Computed values

With PBEsol, we obtain for SbNiF₆ in R3̄, rhombohedral a net spin moment of 0.1 Bohr magnetons per atom.
With PBEsol, we obtain for ordered PdNiSi₀.₇₅Ge₀.₂₅ in I4mm, tetragonal a calculated Eg of 0.0 eV.
Calculations on Ca₄As₂HBr in R3m, rhombohedral (R3m order with 30% unlike pairs) with r2SCAN yield a D(E) averaged from about 0.4 eV below to about 0.4 eV above EF of 0.377 states/eV per atom.
With SevenNet-0 (machine-learned potential), we obtain for BeHg₃Te₄ in P4̄m2, tetragonal a min. optical phonon freq. at Γ (imag. as negative) of 14.42 cm-1.
With PBEsol, we obtain for La₃LuCo₄Sn₂ in Amm2, orthorhombic (at 3 GPa) a longest Sn–X distance (X = first-shell neighbor) of 3.315 Å and a dilatation ΔV/V of -3.389 %.
Calculations on W2MoS4Te2 in Cm with optB88-vdW yield a directionally averaged hole effective mass (harmonic mean) of 0.871 m_0.
With r2SCAN, we obtain for ordered Ta₀.₇₅Nb₀.₂₅Co₂Ga in Pm3̄m, cubic (spins ferromagnetic) (remark: doubtful: it includes the strain energy of another functional's geometry) an E_f of -0.4 eV/atom.
With PET-OMAD-S (machine-learned potential), we obtain for Cd₃Sn₃Se₄Te₂ in C2/m, monoclinic an E_f of -0.4 eV/atom.
With PBEsol, we obtain for NbVRu₃Pb₂ in R3m, rhombohedral (on the lattice of NbVRu3Ge2) a D(E) averaged from about 0.2 eV below to about 0.2 eV above EF of 0.130 states/eV per atom.
With PBEsol, we obtain for Ti₄PdCu in I422, tetragonal a D(E) averaged from about 0.2 eV below to about 0.2 eV above EF of 1.417 states/eV per atom and a structural energy difference relative to the P4/mmm form of 119.9 meV/atom.
Calculations on GaAlPSb in Pmc21 with SG4 yield a min. optical phonon freq. at Γ (imag. as negative) of 46.11 cm-1.
Calculations on AgSc4AlSe8 in P-42m with HSE06 yield an average volume per atom of 29 Å³ per atom.
Calculations on cubic perovskite KNbO₃ (+3% uniaxial strain along [001]) with DD-PBE0 yield a calculated smallest valence-to-conduction band gap at the same k-point of 3.306 eV and a median photon energy hν for optical transitions of 6.291 eV.
With r2SCAN, we obtain for CoSnO₃ in R3̄, rhombohedral (-1% uniaxial strain along [0001]) a largest on-site spin moment of 2.694 μ_B, a strain energy per atom of 0.728 meV/atom and a uniaxial stress (tension positive) of -1.770 GPa.
Calculations on ordered CaNiSi₀.₇₅Ge₀.₂₅ in R3, rhombohedral (+1.5% biaxial strain in the (0001) plane) with SevenNet-0 (machine-learned potential) yield an average volume per atom of 20 Å³ per atom.
With PBEsol+U, we obtain for MgCdZnSe₃ in P6₃mc, hexagonal an electron effective mass m* of 0.11 m_0.
Calculations on In₂AlAs₃ in I4/mmm, tetragonal (on the lattice of In2GaAs3) with LDA yield a D(E) averaged from about 0.2 eV below to about 0.2 eV above EF of 0.523 states/eV per atom.
With r2SCAN+rVV10, we obtain for Hf₃Mn₂Pd in P4/mmm, tetragonal (+2% biaxial strain in the (110) plane) a D(E) averaged from about 0.2 eV below to about 0.2 eV above EF of 0.417 states/eV per atom.
With LAK, we obtain for H₄SnNBr₃ in R3, rhombohedral an average volume per atom of 23 Å³ per atom.
Calculations on cubic perovskite PbTiO₃ with optB88-vdW yield a directionally averaged hole effective mass (harmonic mean) of 0.448 m_0.
With DD-PBE0, we obtain for SrMgPF in P4/nmm a calculated Eg of 2.7 eV.
With r2SCAN, we obtain for NbCu₂ in Immm, orthorhombic (remark: doubtful) a D(E) averaged from about 0.2 eV below to about 0.2 eV above EF of 0.479 states/eV per atom and an average Fermi velocity of 4.088 10⁵ m/s.
Calculations on Cs₂ZnSi in Cmcm, orthorhombic with PBEsol (remark: doubtful) yield an electron effective mass m* of 0.40 m_0.
With WC, we obtain for CsIBr2 in P63/mmc an electron effective mass m* of 1.31 m_0.
With HSE06+D3, we obtain for InSeBr in P6₃mc, hexagonal a mass per unit volume of 5.234 g/cm3, a mean nearest-neighbor separation of 2.721 Å, an a-axis length of 3.950 Å, a lattice constant c of 12.86 Å and an average distance from the In site to its 6 nearest neighbors of 2.768 Å. When InSeBr (CdCl2 type, R-3m) is measured, the density is 5.11 g/cm³ (experimental density, not X-ray).
Calculations on Hf₄Zr₂CoBi₂ in Amm2, orthorhombic with LDA yield an average volume per atom of 21 Å³ per atom.
Calculations on CsRbSnI₆ in P4₂/mmc, tetragonal with vdW-DF2 yield an average volume per atom of 48 Å³ per atom.
With r2SCAN, we obtain for V2GaO6 in C2/m an average distance from the Ga site to its 6 nearest neighbors of 2.065 Å.
With PET-MAD-S 1.6 (machine-learned potential), we obtain for La4AsTe3 in Cmmm an average volume per atom of 33 Å³ per atom.
With HSE06, we obtain for NiAs-type ScTe (+2.25% shear strain between [1-100] and [11-20]) a D(E) averaged from about 0.2 eV below to about 0.2 eV above EF of 0.476 states/eV per atom.
Calculations on Sr₂In₂Se₅ in Ima2, orthorhombic with SevenNet-0 (machine-learned potential) yield a K0 of 36 GPa.
Calculations on GaAl4PAs4 in R3m (on the lattice of InAl4PAs4) with LDA yield a calculated smallest valence-to-conduction band gap at the same k-point of 1.185 eV.